Simulation summary

celestine (strontium sulfate), Se-on-S substitution (Se_S), 12.5% Se substitution; optB86b-vdW; theoretical largest spacing between adjacent energy levels near the Fermi level 5.055 eV; theoretical energy of the lowest unoccupied state relative to the highest occupied state 5.055 eV
Rb₂PdHg₂Cl₈ (rubidium palladium mercury chloride) (C2/m, #12), neutral vacancy on the Hg sublattice (V_Hg), supercell of 26 atoms; GGA-PBEsol; theoretical largest spacing between adjacent energy levels near the Fermi level 0.874 eV; theoretical energy of the lowest unoccupied state relative to the highest occupied state 0.874 eV